First-principles data

1. PtPd2 (space group Cmcm, #63): DFT (PBE) (remark: doubtful) DOS near E_F (about ±0.4 eV) 1.597 states/eV per atom